With PBEsol, we obtain for Cu5Au in Pmmn a cell volume per atom of 12.5 Å3/atom. Calculations on Ti3IrPdIn3 in P-6 with HSE06 (remark: doubtful: it includes the strain energy of another functional's geometry) yield an E_form of -0.56 eV per atom.